{"compound": "low-density a-InGaZnO4 (ρ = 4.75 g/cm³)", "system": "O atom (neighbours Ga at 1.84 Å (which has 4 O), In at 2.12 Å (5 O), In at 2.12 Å (5 O)), undefected host, quenched structure no. 5, broadening width 1 eV, energies corrected to reproduce the experimental peak in ZnO", "method": "r²SCAN with half a core hole", "remark": "such values missed their lab check; a learned potential made the glass", "onset of the O K-edge absorption (where the cross-section reaches 0.25 Mb) [eV]": 531.93, "centroid of the O K-edge absorption (over 528 to 548 eV) [eV]": 538.58, "peak energy of the O K-edge absorption (the only peak) [eV]": 536.4}
{"compound": "amorphous gallium-zinc oxide (2:1 Ga:Zn)", "system": "O atom (neighbours Ga at 1.82 Å (which has 4 O), Ga at 1.94 Å (4 O), Ga at 1.95 Å (4 O); 1.69 Å from the defect) at an O vacancy (charge +2; the missing O was bonded to 2 Ga and 1 Zn; nearest metals Ga at 1.9 Å, Ga at 2.1 Å, Zn at 2.5 Å, Ga at 3.4 Å and Ga at 3.5 Å), spectral broadening 1 eV, measured ZnO peak used as the energy calibration standard", "method": "LAK with a full core hole on r²SCAN geometries", "remark": "such values missed their lab check; a learned potential made the glass", "onset of the O K-edge absorption (where the cross-section reaches 0.25 Mb) [eV]": 532.97, "centroid of the O K-edge absorption (over 528 to 548 eV) [eV]": 538.58, "peak energy of the O K-edge absorption (1st of 3 peaks) [eV]": 534.2, "peak energy of the O K-edge absorption (2nd of 3 peaks) [eV]": 536.9, "peak energy of the O K-edge absorption (3rd of 3 peaks) [eV]": 540.5}